Calculated properties

* SiHCl2 on PF3-precovered (4.0 nm⁻²) Si-terminated tetragonal MoSi2(112), A = 1.24 nm²: rev-vdW-DF2 (remark: an adsorbed state may be short-lived; the layer has a lower arrangement that the search missed; the search may have missed a lower arrangement of the layer) d_min(Si_ads-Si_surf) 2.40 Å, longest Cl-Si bond length in the adsorbate 2.11 Å, Si–H bond length in the adsorbate 1.50 Å
* adsorbed SiH2CH3 on NiSi(111) (mixed Ni/Si termination, PF3 precoverage 2.6 nm⁻²), A = 1.16 nm²: rev-vdW-DF2 (remark: the layer rearranges into a higher form than its reference, and a lower one may exist) d_min(Si_ads-Si_surf) 2.36 Å, C–H bond length in the adsorbate 1.10 Å, C–Si bond length in the adsorbate 1.88 Å, Si–H bond length in the adsorbate 1.50 Å